optB88-vdW on rev-vdW-DF2 geometries run on bare RuO2(110), ordered monolayer of the amine C18H39N (R-NH2 → RNH2*, R = octadecyl), 5.1 molecules per nm², 2 per cell (remark: this kind of calculation missed its lab check; r2SCAN+rVV10's magnetism here may be an artefact; such changes were mostly too negative; noisy by about 0.05 eV; without spin, though the layer may be magnetic) finished: Φ_coated − Φ_uncoated = -2.30 eV
rev-vdW-DF2 run on (111) face of bare rhodium, ordered monolayer of the carboxylic acid C5H10O2 (R-COOH → RCOO* + ½ H2, R = butyl), 4.02 molecules per nm², 1 per cell (remark: this kind of calculation missed its lab check; such changes were mostly too negative) finished: Φ_coated − Φ_uncoated = -1.57 eV
rev-vdW-DF2 run on pristine (110) face of NiAl, ordered monolayer of the thiol C11H24S (R-SH → RS* + ½ H2, R = undecyl), 3.46 molecules per nm², 2 per cell (remark: this kind of calculation missed its lab check; such changes were mostly too negative) finished: Φ_coated − Φ_uncoated = -1.06 eV
rev-vdW-DF2 run on bare hexagonal La2O3(0001), ordered monolayer of the carboxylic acid C19H38O2 (R-COOH → RCOO* + H*, R = octadecyl, H* on a surface anion), 2.99 molecules per nm², 2 per cell (remark: this kind of calculation missed its lab check; such changes were mostly too negative; includes a rearrangement of the surface) finished: surface-dipole contribution to the work function change on coating (vacuum-level step, no band bending) = -0.88 eV
optB88-vdW on rev-vdW-DF2 geometries run on bare TiC(100), ordered monolayer of the thiol C6H6S (R-SH → RS* + ½ H2, R = phenyl), 3.57 molecules per nm², 1 per cell (remark: this kind of calculation missed its lab check; such changes were mostly too negative; noisy by about 0.05 eV) finished: Φ_coated − Φ_uncoated = -1.59 eV
BEEF-vdW on rev-vdW-DF2 geometries run on pristine (10-10) face of AlN, ordered monolayer of the carboxylic acid C7H5F9O2 (R-COOH → RCOO* + H*, R = 1H,1H,2H,2H-perfluorohexyl, H* on a surface anion), 2.16 molecules per nm², 1 per cell (remark: this kind of calculation missed its lab check; such changes were mostly too negative) finished: surface-dipole contribution to the work function change on coating (vacuum-level step, no band bending) = -0.16 eV
rev-vdW-DF2 run on bare anatase TiO2(101), ordered monolayer of the carboxylic acid C12H25NO2 (R-COOH → RCOO* + H*, R = 11-aminoundecyl, H* on a surface anion), 5.17 molecules per nm², 2 per cell (remark: this kind of calculation missed its lab check; such changes were mostly too negative) finished: surface-dipole contribution to the work function change on coating (vacuum-level step, no band bending) = -0.45 eV
BEEF-vdW on rev-vdW-DF2 geometries run on (111) face of bare nickel, ordered monolayer of the alcohol C8H18O (R-OH → RO* + ½ H2, R = octyl), 5.5 molecules per nm², 2 per cell (remark: this kind of calculation missed its lab check; such changes were mostly too negative) finished: Φ_coated − Φ_uncoated = -2.03 eV
r2SCAN+rVV10 on rev-vdW-DF2 geometries run on (110) face of bare tantalum, ordered monolayer of the sulfonic acid C10H5F17O3S (R-SO3H → RSO3* + ½ H2, R = 1H,1H,2H,2H-perfluorodecyl), 2.61 molecules per nm², 1 per cell (remark: this kind of calculation missed its lab check; such changes were mostly too negative) finished: Φ_coated − Φ_uncoated = -1.92 eV
rev-vdW-DF2 run on uncoated rutile-phase SnO2(110), ordered monolayer of the amine C12H27N (R-NH2 → RNH2*, R = dodecyl), 3.11 molecules per nm², 2 per cell (remark: this kind of calculation missed its lab check; sensitive to the slab's thickness; such changes were mostly too negative) finished: surface-dipole contribution to the work function change on coating (vacuum-level step, no band bending) = -2.45 eV
BEEF-vdW on rev-vdW-DF2 geometries run on Si(111), with one OH on each top Si atom, ordered monolayer of the aminosilane C10H17NSi (O-H* + R-SiMe2(NMe2) → O-SiMe2R* + HNMe2, R = phenyl), 2.23 molecules per nm², 2 per cell (remark: this kind of calculation missed its lab check; such changes were mostly too negative) finished: surface-dipole contribution to the work function change on coating (vacuum-level step, no band bending) = -0.36 eV
rev-vdW-DF2 run on (111) face of bare aluminum, ordered monolayer of the alcohol C8H18O (R-OH → RO* + ½ H2, R = octyl), 4.84 molecules per nm², 1 per cell (remark: this kind of calculation missed its lab check; such changes were mostly too negative; a thicker slab binds a little more weakly) finished: Φ_coated − Φ_uncoated = -2.23 eV
BEEF-vdW on rev-vdW-DF2 geometries run on bare Co(0001), ordered monolayer of the carboxylic acid C19H38O2 (R-COOH → RCOO* + ½ H2, R = octadecyl), 4.76 molecules per nm², 1 per cell (remark: this kind of calculation missed its lab check; such changes were mostly too negative) finished: Φ_coated − Φ_uncoated = -1.48 eV
r2SCAN+rVV10 on rev-vdW-DF2 geometries run on (0001) face of bare titanium, ordered monolayer of the amine C18H39N (R-NH2 → RNH2*, R = octadecyl), 3.85 molecules per nm², 2 per cell (remark: this kind of calculation missed its lab check; r2SCAN+rVV10's magnetism here may be an artefact; such changes were mostly too negative; without spin, though the layer may be magnetic) finished: Φ_coated − Φ_uncoated = -2.61 eV
r2SCAN+rVV10 on rev-vdW-DF2 geometries run on clean monoclinic ZrO2(001), ordered monolayer of the alcohol C10H5F17O (R-OH → RO* + H*, R = 1H,1H,2H,2H-perfluorodecyl, H* on a surface anion), 3.73 molecules per nm², 1 per cell (remark: this kind of calculation missed its lab check; such changes were mostly too negative; the surface may rebuild to a lower form) finished: surface-dipole contribution to the work function change on coating (vacuum-level step, no band bending) = 0.76 eV
BEEF-vdW on rev-vdW-DF2 geometries run on pristine (110) face of RuAl, ordered monolayer of the carboxylic acid C3H6O2 (R-COOH → RCOO* + ½ H2, R = ethyl), 3.19 molecules per nm², 2 per cell (remark: this kind of calculation missed its lab check; r2SCAN+rVV10's magnetism here may be an artefact; such changes were mostly too negative) finished: Φ_coated − Φ_uncoated = -0.91 eV